When Hf-site Ag in m-hafnium(IV) oxide (in the q = -3 charge state) is calculated with r²SCAN (remark: such values missed their lab check, which had only other elements; the frozen core may make Hf's shifts 10 to 20% too large), the initial-state Hf 4f binding-energy shift from the perfect crystal (one atom 3.3 Å from the defect's centre, the lower in value of 2 sorts there) is -0.83 eV, the initial-state Hf 4f binding-energy shift from the perfect crystal (one atom 3.3 Å from the defect's centre, the higher in value of 2 sorts there) is -0.60 eV, the initial-state Hf 4f binding-energy shift from the perfect crystal (one atom 3.4 Å from the defect's centre, the lower in value of 2 sorts there) is -0.75 eV, the initial-state Hf 4f binding-energy shift from the perfect crystal (mean over 2 atoms 3.4 Å from the defect's centre, the higher in value of 2 sorts there) is -0.64 eV, the initial-state Hf 4f binding-energy shift from the perfect crystal (one atom 3.5 Å from the defect's centre, the lower in value of 2 sorts there) is -0.78 eV and the initial-state Hf 4f binding-energy shift from the perfect crystal (one atom 3.5 Å from the defect's centre, the higher in value of 2 sorts there) is -0.61 eV.